Calculated properties

Calculations on 4H-SiC [P63mc] (4H polytype, hexagonal (h) Si site) with r²SCAN yield a Si self-force constant along the softest principal axis of 25.7 eV/Å², an on-site IFC of Si (intermediate axis) of 26.5 eV/Å² and an on-site spring constant k<sub>max</sub> of silicon in the direction of greatest stiffness of 26.5 eV/Å².